Formula & Space group & System & Functional & Single-grain lattice thermal conductivity κ$_l$ (a axis, 100 nm grain) [W/mK] & κ$_L$ along b in a single 100 nm grain [W/mK] & κ$_L$ along c in a single 100 nm grain [W/mK] \\
\hline
orthorhombic calcium bromide & - & at 300 K & r²SCAN+rVV10 & 1.2 & 1.4 & 1.4 \\
monoclinic calcium sulfite & P2$_1$/c & at 300 K & DFT (r2SCAN) & 1.9 & 3.1 & 2.9 \\
tetragonal Al$_4$MnZnSe$_8$ & P$\bar{4}$ & at 300 K & r²SCAN+rVV10 & 3.4 & 3.4 & 3.7 \\
tetragonal HgCuAgGeS$_4$ & I$\bar{4}$ & at 300 K & DFT (r2SCAN) & 0.71 & 0.71 & 0.49 \\
tetragonal strontium hydride chloride & P4/nmm & at 600 K & DFT (r2SCAN) & 1.9 & 1.9 & 1.3 \\
orthorhombic copper niobate & Pbcn & at 600 K & DFT (r2SCAN) & 2.1 & 2.6 & 2.6 \\
olivine-type TbNaGeO$_4$ & - & at 300 K & DFT (r2SCAN) & 2.4 & 3.7 & 2.6 \\
tetragonal NaRbS & P4/nmm & at 300 K & r²SCAN+rVV10 & 1.7 & 1.7 & 1.1 \\
monoclinic BiGeTe$_3$ & C2/m & at 300 K & r²SCAN+rVV10 & 0.35 & 1.0 & 1.5 \\
monoclinic ZrCe$_2$Ca$_3$N$_6$ & C2/m & at 600 K & DFT (r2SCAN) & 2.8 & 2.7 & 2.0 \\
trigonal TlAs$_2$O$_6$ & P$\bar{3}$1m & at 600 K & DFT (r2SCAN) & 3.9 & 3.9 & 0.48 \\
triclinic ordered CuIn$_{0.75}$Al$_{0.25}$Se$_2$ & P1 & at 300 K & DFT (r2SCAN) & 1.9 & 2.0 & 1.9 \\